Calculated properties

[r2SCAN] triclinic Cs2Li2GeO4 (P-1): electrons per atom (filled shells, Cs 5p) = 5.9, band centre from the valence band top (filled shells, Cs 5p) = -7.24 eV, electrons per atom (filled shells, Ge 4s) = 0.6, band centre from the valence band top (filled shells, Ge 4s) = -5.78 eV, electrons per atom (filled shells, Ge 4p) = 1.0, band centre from the valence band top (filled shells, Ge 4p) = -2.97 eV
[r2SCAN] Sr2NF (I41/amd): field gradient Vzz (Sr) = -13.9 ×10²¹ V/m², field gradient's asymmetry (Sr) = 0.62, quadrupole coupling size (Sr) = 102 MHz, highest NQR line (Sr) = 16.5 MHz, field gradient Vzz (N) = -1.04 ×10²¹ V/m², field gradient's asymmetry (N) = 0.00
[r2SCAN] rhombohedral YMgPd4Ga2 (R-3m): wavelength (dip in reflectance) = 470 nm, reflectance (dip in reflectance) = 35 %
[r2SCAN + spin-orbit coupling] hexagonal Ba3ScB9O18 (P63/m): valence spin splitting = 0.00 meV, valence spin splitting coefficient α = 0.00 eV Å, conduction spin splitting = 0.00 meV, conduction spin splitting coefficient α = 0.00 eV Å